| compound | symmetry | method | volume [Å³/atom] |
|---|---|---|---|
| tetragonal ZrWSe₅ | #107 | DFT (PBE) | 41.2 |